DFT results

When a Ga atom (bonded to 4 O; 2.68 Å from the defect) at an O vacancy (charge +2; the missing O was bonded to 1 In, 1 Ga and 1 Zn; nearest metals Ga at 2.3 Å, Zn at 2.4 Å, In at 2.5 Å, Ga at 2.7 Å and Zn at 3.2 Å) in amorphous multicomponent oxide with In, Ga and Zn cations in a mole ratio of 1:3:6 is calculated with HSE06 on r2SCAN geometries (remark: such values missed their lab check; a learned potential made the glass; the sign means little, as η is near 1), the quadrupole interaction constant C_Q of the ⁷¹Ga nucleus is 13.6 MHz.